DFT results

orthorhombic Mg3Te2Se (No. 71) by SevenNet-0 (machine-learned potential) → enthalpy of formation -0.94 eV per atom